Formula & Space group & Case & Theory & Remark & Result \\
\hline
Ge(100)-(2×1) with one SH and one H per dimer, all SH on the same side of the dimer row & - & reaction S-H* + InMe3 → S-InMe2* + CH4 (first ligand exchange), 1.28 nm² surface cell & transition-state theory on RPBE//r²SCAN+rVV10 & r2SCAN+rVV10 missed its lab check on barriers & log10 of the gas-surface reaction rate in s⁻¹ per free site at a reactant gas pressure of 1 Torr and 100 °C -11.2; log10 of the gas-surface reaction rate in s⁻¹ per free site at a reactant gas pressure of 1 Torr and 200 °C -9.0; log10 of the gas-surface reaction rate in s⁻¹ per free site at a reactant gas pressure of 1 Torr and 300 °C -7.5; log10 of the gas-surface reaction rate in s⁻¹ per free site at a reactant gas pressure of 1 Torr and 400 °C -6.4 \\
chlorinated α-Al$_{2}$O$_{3}$ (0001), terminal Cl at 5.1 nm⁻², bridging OH at 5.1 nm⁻² & - & surface Al atom (bonded to 5 O; 4.1 Å below the adsorbate-free surface's top heavy atom) beside the adsorbed product of the step O-H* + SiH(NMe2)3 → O-SiH(NMe2)2* + HNMe2, adsorbed at an areal density of 0.73/nm² & HSE06 ΔSCF on r²SCAN+rVV10 geometries & its lab check passed, but had no case like this; the product may have lower forms & XPS chemical shift of Al 2p3/2 from the substrate component 0.15 eV \\
amorphous Ga2O3 & - & O atom (neighbours Ga at 1.85 Å (which has 5 O), Ga at 1.89 Å (4 O), Ga at 1.90 Å (5 O); 2.39 Å from the defect) at an O vacancy (charge +2; the missing O was bonded to 4 Ga; nearest metals Ga at 2.0 Å, Ga at 2.1 Å, Ga at 2.5 Å, Ga at 2.7 Å and Ga at 3.1 Å), 1 eV broadening, energy scale calibrated to ZnO's measured peak & r²SCAN with half a core hole & such values missed their lab check; a learned potential made the glass & oxygen K-edge photoabsorption onset (defined by σ reaching 0.25 Mb) 533.33 eV; O K-edge XAS centroid (528–548 eV) 539.44 eV; 1st peak energy in O K-XANES (of 3 peaks) 535.5 eV; O K-edge NEXAFS peak energy (2nd peak out of 3) 538.0 eV; O K-edge XAS peak energy E$_{peak}$ (3rd of 3) 546.0 eV \\
BH$_{3}$ on Br/Mo(321) at an Br precoverage of 7.2 atoms/nm² & - & surface cell area 1.11 nm² & RPBE//rev-vdW-DF2 & the same calculation in rev-vdW-DF2 missed its lab check on clean surfaces & adsorption energy ΔE$_{ads}$ (exothermic negative) -1.67 eV; change in adsorption energy relative to the clean surface (positive = weaker binding) 0.61 eV \\
gaseous IrMe(CO)3 & - & name: tricarbonyl(methyl)iridium & binary-encounter-Bethe (BEB) theory on G0W0 levels//ωB97X-D3(BJ) & not checked against measurements & k$_{ion}$ (Maxwellian electrons, k$_{BT}$ = 2 eV) 7.2e-16 m³/s; k$_{ion}$ (Maxwellian electrons, k$_{BT}$ = 3 eV) 4.8e-15 m³/s; k$_{ion}$ (Maxwellian electrons, k$_{BT}$ = 5 eV) 2.7e-14 m³/s; k$_{ion}$ (Maxwellian electrons, k$_{BT}$ = 10 eV) 1.3e-13 m³/s \\
α-cristobalite SiO$_{2}$(101) with a single-silanol density of 4.9 nm⁻² & - & band of the bend of OH bonded to Hf and Si (one mode per cell) at the reacting site after the step O-HfCl3* + MeOH → O-HfCl2(OMe)* + HCl (earlier: HfCl4 binds at O-H and loses Cl as HCl), cell area 1.6 nm² & DFT-PBEsol & not checked against measurements; the product may have lower forms & IR band intensity per simulation cell (electric field along the surface normal) 370 km/mol \\
rutile GeO$_{2}$ & P4$_{2}$/mnm, #136 & vacant germanium site adjacent to substitutional antimony on the germanium site, charge -3, atom: O with 2 Ge at 1.75 to 1.76 Å, 2.0 Å from the defect & HSE06 ΔSCF on r²SCAN geometries & such values missed their lab check & O 1s BE shift vs. pristine crystal -2.69 eV \\
amorphous ternary oxide containing indium and zinc in a mole ratio of 2 to 1 & - & O atom (bonded to 3 In; 3.35 Å from the defect) at an O vacancy holding two H (charge 0; as two H on metals; the missing O was bonded to 4 In; nearest metals In at 1.7 Å, In at 2.4 Å, In at 2.4 Å, In at 2.8 Å and Zn at 3.7 Å) & DFT (r2SCAN) & such values missed their lab check; a learned potential made the glass; includes a lasting rearrangement of the glass & ¹⁷O quadrupolar coupling constant C_Q 6.13 MHz; quadrupolar asymmetry parameter η$_{Q}$ 0.39 \\
isolated Ni adatom on Ti(0001) under 1.5% biaxial tensile strain & - & - & r²SCAN+rVV10 & not checked against measurements; the adatom is metastable, as it's lower once it enters or rearranges the surface; the saddle is unconfirmed & adatom migration barrier for hopping in the most favorable direction 0.121 eV \\
1T-HfS$_{2}$ & P-3m1, #164 & substitutional cobalt on the hafnium site & hybrid DFT (HSE06) & this method missed its lab check & most positive stable charge state 0.00 e; lowest stable net charge -2 e \\
ordered Hf$_{0.5}$Zr$_{0.5}$O$_{2}$ & Pc, #7 & substitutional tungsten on the hafnium site adjacent to substitutional silicon on the hafnium site, polar orthorhombic phase, Hf and Zr in alternate (001) planes, charge +1, spin 1/2, about C1 symmetry, nucleus: Zr with 7 O at 2.05 to 2.26 Å, 3.38 Å from the atom with the most spin & hybrid DFT (HSE06) & hardly checked against measurements for such a metal; the isotropic part lacks core polarization & b(⁹¹Zr) (axial hf coupling, A∥ = a + 2b) 0.72 MHz \\
amorphous ternary oxide containing indium and gallium in a mole ratio of 1 to 1 & - & O atom (bonded to 3 In; 2.81 Å from the defect) at interstitial H (charge +1; as a hydroxyl; nearest metals Ga at 2.5 Å, In at 2.7 Å, In at 2.7 Å, Ga at 2.8 Å and In at 3.1 Å) & DFT (r2SCAN) & such values missed their lab check; a learned potential made the glass & ¹⁷O quadrupolar coupling constant C_Q 5.38 MHz; quadrupolar asymmetry parameter η$_{Q}$ 0.35 \\